First-principles data

With r²SCAN, we obtain for ordered Zr0.5Ti0.5PdSn (No. 115) an excess enthalpy over a mechanical mixture of F-43m TiPdSn and F-43m ZrPdSn of 13.23 meV atom⁻¹.